{"compound": "tetragonal P42/nmc Hf0.5Zr0.5O2 co-doped with Ga on 6.25% of cation sites and F on 3.12% of anion sites", "system": "zero stress, one Hf15Zr15Ga2O62F2 special quasirandom structure (SQS)", "method": "DFT-PBEsol", "remark": "the same calculation in r2SCAN+rVV10 missed its lab check", "total energy difference with respect to the polar Pca2_1 polymorph [meV per formula unit]": 29.0}